Compound, Symmetry, Functional, Result, observed
Al3InP4, P-43m, PBE+D4, "Hill shear modulus 42.31 GPa; Young's modulus (Voigt–Reuss–Hill average) 108.5 GPa; energy of mixing ΔE_mix (reference states: InP and AlP, both in space group F4̄3m) 10.37 meV atom⁻¹; ν_VRH 0.282; empirically estimated Vickers hardness 6.388 GPa; longitudinal wave velocity of the polycrystalline aggregate 6.706 km s⁻¹", -
Sn, I4/mmm, MACE-MPA-0 (machine-learned potential), Hill shear modulus 12.23 GPa; Young's modulus (Voigt–Reuss–Hill average) 32.75 GPa; second-order elastic constant C11 40.96 GPa; second-order elastic constant C12 28.13 GPa; second-order elastic constant C13 28.67 GPa; second-order elastic constant C33 56.60 GPa, "Sn (tetragonal, I41/amd): Young's modulus = 49.9 GPa; Sn (β (tetragonal), I41/amd): shear modulus = 20.6 GPa"
Co3Pd, Pmm2, EAM (force field), Hill shear modulus 55.71 GPa; Young's modulus (Voigt–Reuss–Hill average) 151.4 GPa; ν_VRH 0.359, -
Eu₄S₃Se, "Pm3̄m, cubic", MACE-MPA-0 (machine-learned potential), "Hill shear modulus 34.46 GPa; Young's modulus (Voigt–Reuss–Hill average) 83.82 GPa; ω_max(Γ) of the simulation cell 197.9 cm⁻¹; energy of mixing ΔE_mix (reference states: EuS and EuSe, both in space group Fm3̄m) 20.37 meV atom⁻¹; ν_VRH 0.216; longitudinal wave velocity of the polycrystalline aggregate 3.907 km s⁻¹", -
BLaNiP, "P4/nmm, tetragonal", MACE-MPA-0 (machine-learned potential), Hill shear modulus 38.02 GPa; Young's modulus (Voigt–Reuss–Hill average) 101.2 GPa; second-order elastic constant C11 171.1 GPa; second-order elastic constant C12 76.64 GPa; second-order elastic constant C13 63.71 GPa; second-order elastic constant C33 151.0 GPa, -
MoO₈TaV₂, "Cm, monoclinic", SevenNet-0 (machine-learned potential), Hill shear modulus 32.37 GPa; Young's modulus (Voigt–Reuss–Hill average) 89.55 GPa; ω_max(Γ) of the simulation cell 788.0 cm⁻¹; ν_VRH 0.383; longitudinal wave velocity of the polycrystalline aggregate 5.712 km s⁻¹; transverse wave speed cT in a polycrystalline solid 2.485 km s⁻¹, -
CsF₆KPd, "F4̄3m, cubic", PBEsol, "Hill shear modulus 6.76 GPa; Young's modulus (Voigt–Reuss–Hill average) 17.94 GPa; ω_max(Γ) of the simulation cell 587.1 cm⁻¹; energy of mixing ΔE_mix (reference states: Cs₂PdF₆ and K₂PdF₆, both in space group Fm3̄m) 13.13 meV atom⁻¹; ν_VRH 0.327; longitudinal wave velocity of the polycrystalline aggregate 2.567 km s⁻¹", -
IrO₄Sn, "Cmmm, orthorhombic", SevenNet-l3i5 (machine-learned potential), Hill shear modulus 81.49 GPa; Young's modulus (Voigt–Reuss–Hill average) 216.5 GPa, -